Calculated properties

1. a-InGaZnO4, O atom (bonded to 1 In and 2 Ga; 2.78 Å from the defect) at an O vacancy holding one H (charge -1; as H on metal; the missing O was bonded to 3 In and 1 Zn; nearest metals Zn at 1.7 Å, In at 2.0 Å, In at 2.3 Å, In at 2.3 Å and Zn at 3.0 Å): LAK on r2SCAN geometries (remark: such values missed their lab check; a learned potential made the glass; it may ionize in a larger cell; metals trap two of the electrons, and in HSE06 such forms are almost never as stable as charge +1) nuclear quadrupole coupling constant C_Q of ¹⁷O 3.89 MHz
2. amorphous In-Ga-Zn oxide (In:Ga:Zn = 2:1:2), O atom (bonded to 2 Ga and 2 Zn; to 2 Ga and 1 Zn without the defect; 3.02 Å from the defect) at interstitial H (charge -1; as a hydroxyl; nearest metals Ga at 2.4 Å, Zn at 2.4 Å, Zn at 2.6 Å, Zn at 2.7 Å and Zn at 2.9 Å): LAK on r2SCAN geometries (remark: such values missed their lab check; a learned potential made the glass; metals trap two of the electrons, and in HSE06 such forms are almost never as stable as charge +1; includes a lasting rearrangement of the glass) nuclear quadrupole coupling constant C_Q of ¹⁷O 3.77 MHz
3. amorphous In-Ga-Zn oxide (In:Ga:Zn = 5:1:6), O atom (bonded to 2 In, 1 Ga and 1 Zn; to 1 In, 1 Ga and 1 Zn without the defect; 3.65 Å from the defect) at an O vacancy holding one H (charge -1; as H on metal; the missing O was bonded to 1 In, 1 Ga and 1 Zn; nearest metals Ga at 1.6 Å, In at 2.2 Å, Zn at 2.9 Å, In at 3.3 Å and In at 3.5 Å): HSE06 on r2SCAN geometries (remark: such values missed their lab check; a learned potential made the glass; it may ionize in a larger cell; metals trap two of the electrons, and in HSE06 such forms are almost never as stable as charge +1) nuclear quadrupole coupling constant C_Q of ¹⁷O 4.01 MHz
4. amorphous Ga-Zn oxide (Ga:Zn = 2:1), O atom (bonded to 1 Ga and 3 Zn; 2.96 Å from the defect) at an O vacancy (charge +2; the missing O was bonded to 1 Ga and 2 Zn; nearest metals Ga at 1.9 Å, Zn at 2.9 Å, Ga at 2.9 Å, Zn at 3.0 Å and Zn at 3.1 Å): LAK on r2SCAN geometries (remark: such values missed their lab check; a learned potential made the glass) nuclear quadrupole coupling constant C_Q of ¹⁷O 4.28 MHz
5. non-crystalline In–Ga–Zn oxide with [In]:[Ga]:[Zn] = 2:1:1, O atom (bonded to 4 In; 2.51 Å from the defect) at interstitial H (charge +1; as a hydroxyl; nearest metals Zn at 2.3 Å, In at 2.6 Å, In at 2.7 Å, In at 2.9 Å and In at 2.9 Å): r²SCAN (remark: such values missed their lab check; a learned potential made the glass) nuclear quadrupole coupling constant C_Q of ¹⁷O -3.91 MHz, asymmetry parameter of the nuclear quadrupole interaction 0.83
6. non-crystalline In–Ga–Zn oxide with [In]:[Ga]:[Zn] = 3:1:2, O atom (bonded to 2 In, 1 Ga and 1 Zn; 3.45 Å from the defect) at an O vacancy holding one H (charge +1; as H on metal; the missing O was bonded to 3 In; nearest metals In at 2.0 Å, In at 2.3 Å, In at 2.5 Å, Zn at 3.6 Å and In at 3.7 Å): r²SCAN (remark: such values missed their lab check; a learned potential made the glass) nuclear quadrupole coupling constant C_Q of ¹⁷O -4.06 MHz, asymmetry parameter of the nuclear quadrupole interaction 0.85
7. amorphous In-Ga-Zn oxide (In:Ga:Zn = 1:3:2), O atom (bonded to 2 Ga and 1 Zn; 3.79 Å from the defect) at interstitial H (charge -1; as a hydroxyl; nearest metals Zn at 2.2 Å, Ga at 2.5 Å, Ga at 2.7 Å, In at 2.8 Å and Ga at 3.0 Å): r²SCAN (remark: such values missed their lab check; a learned potential made the glass; it may ionize in a larger cell; metals trap two of the electrons, and in HSE06 such forms are almost never as stable as charge +1; includes a lasting rearrangement of the glass) nuclear quadrupole coupling constant C_Q of ¹⁷O 4.88 MHz, asymmetry parameter of the nuclear quadrupole interaction 0.70
8. non-crystalline In–Ga–Zn oxide with [In]:[Ga]:[Zn] = 1:1:2, O atom (bonded to 1 In and 3 Zn at 1.97 to 2.14 Å), non-defective cell, melt-quench realization 6: r2SCAN with semicore states (remark: such values missed their lab check; a learned potential made the glass; the sign means little, as η is near 1) nuclear quadrupole coupling constant C_Q of ¹⁷O 1.45 MHz
9. amorphous In-Ga-Zn oxide (In:Ga:Zn = 2:3:1), O atom (of a hydroxyl; neighbours Ga at 2.00 Å (which has 4 O), In at 2.28 Å (5 O), Zn at 2.37 Å (5 O); H at 0.974 Å; 0.97 Å from the defect) at interstitial H (charge +1; as a hydroxyl; nearest metals Ga at 2.4 Å, Zn at 2.8 Å, In at 2.8 Å, In at 3.4 Å and In at 3.5 Å): HSE06 on r2SCAN geometries (remark: such values missed their lab check; a learned potential made the glass; the sign means little, as η is near 1) nuclear quadrupole coupling constant C_Q of ¹⁷O -5.90 MHz, asymmetry parameter of the nuclear quadrupole interaction 0.92
10. amorphous In2O3, O atom (bonded to 4 In; 3.95 Å from the defect) at interstitial H (charge -1; as H on metal; nearest metals In at 1.9 Å, In at 2.0 Å, In at 2.8 Å, In at 2.8 Å and In at 3.3 Å): HSE06 on r2SCAN geometries (remark: such values missed their lab check; a learned potential made the glass; usually not the lowest form at this charge) nuclear quadrupole coupling constant C_Q of ¹⁷O 5.81 MHz
11. non-crystalline In–Ga–Zn oxide with [In]:[Ga]:[Zn] = 1:4:1, O atom (bonded to 2 In and 1 Ga; to 2 In, 1 Ga and 1 Zn without the defect; 3.50 Å from the defect) at interstitial H (charge -1; as a hydroxyl; nearest metals Ga at 2.4 Å, Ga at 2.5 Å, In at 2.6 Å, Ga at 2.7 Å and In at 2.9 Å): r²SCAN (remark: such values missed their lab check; a learned potential made the glass; metals trap two of the electrons, and in HSE06 such forms are almost never as stable as charge +1; includes a lasting rearrangement of the glass) nuclear quadrupole coupling constant C_Q of ¹⁷O 6.12 MHz, asymmetry parameter of the nuclear quadrupole interaction 0.38
12. a-InGaO (In:Ga = 3:1), O atom (bonded to 3 In; 3.08 Å from the defect) at interstitial H (charge -1; as a hydroxyl; nearest metals Ga at 2.5 Å, In at 2.6 Å, In at 2.9 Å, Ga at 3.0 Å and In at 3.1 Å): HSE06 on r2SCAN geometries (remark: such values missed their lab check; a learned potential made the glass; metals trap two of the electrons, and in HSE06 such forms are almost never as stable as charge +1) nuclear quadrupole coupling constant C_Q of ¹⁷O 4.04 MHz